Calculated properties

MgAuZn2 (I-4m2); r2SCAN; ρλ along the worst axis: 12.2 ×10⁻¹⁶ Ω m²
Mg6AlSn (Amm2); r2SCAN; ρλ along the worst axis: 14.0 ×10⁻¹⁶ Ω m²
Ba7Sr2 (P-62m); r2SCAN; ρλ along the worst axis: 98.5 ×10⁻¹⁶ Ω m²
CuAu4Zn2Ge (R-3m); r2SCAN; ρλ along the worst axis: 10.9 ×10⁻¹⁶ Ω m²
Ag8Ga3 (C2/m); r2SCAN; ρλ along the worst axis: 14.2 ×10⁻¹⁶ Ω m²
LaInAl (Pnma); r2SCAN; ρλ along the worst axis: 30.8 ×10⁻¹⁶ Ω m²; degree of transport spin polarisation: 12 %
Ag3Au3In2 (Pmmm); r2SCAN; ρλ along the worst axis: 10.9 ×10⁻¹⁶ Ω m²
Au4ZnAl2 (Pbam); r2SCAN; ρλ along the worst axis: 15.2 ×10⁻¹⁶ Ω m²
MnNi2 (Pnma); r2SCAN; ρλ along the worst axis: 14.6 ×10⁻¹⁶ Ω m²; degree of transport spin polarisation: 74 %
LaNiRhSnSb (P4/nmm); r2SCAN; ρλ along the worst axis: 21.1 ×10⁻¹⁶ Ω m²
CaRh4Ga6 (P-6m2); r2SCAN; ρλ along the worst axis: 30.8 ×10⁻¹⁶ Ω m²
Ti2PdPt2 (P4/mbm); r2SCAN; ρλ along the worst axis: 26.5 ×10⁻¹⁶ Ω m²
CrMnP2 (P21/m); r2SCAN; ρλ along the worst axis: 37.1 ×10⁻¹⁶ Ω m²
LaAu3In4 (P4/mmm); r2SCAN; ρλ along the worst axis: 29.3 ×10⁻¹⁶ Ω m²
BaRuAgP (P4/nmm); r2SCAN; ρλ along the worst axis: 44.8 ×10⁻¹⁶ Ω m²
Hf3Zr3Co4 (Amm2); r2SCAN; ρλ along the worst axis: 42.2 ×10⁻¹⁶ Ω m²; degree of transport spin polarisation: -7 %